{"formula": "Sc4Al4SO11", "sg": "P1", "case": "far pair", "xc": "vdW-DF2", "remark": "doubtful: it includes the strain energy of another functional's geometry", "interaction energy of the pair (negative for attraction) [eV]": -0.412}